Calculated properties

r²SCAN gives Au$_{6}$Si (R$\bar{3}$) a DOS within ~0.2 eV of E$_{F}$ of 0.267 states/eV per atom.